r²SCAN predicts that Li3Cr2PuS6 [C2/m] has a N$_v$ at 300 K of 6.1e+19 cm⁻³, an energy offset ΔE to the next same-spin valence band of 0.42 eV and a ΔE to VB top of opposite spin of 1.73 eV. r²SCAN gives GaFeGd$_3$S$_7$ [No. 173] a N$_v$ at 300 K of 2e+20 cm⁻³, an energy offset ΔE to the next same-spin valence band of 0.78 eV and a ΔE to VB top of opposite spin of 0.01 eV.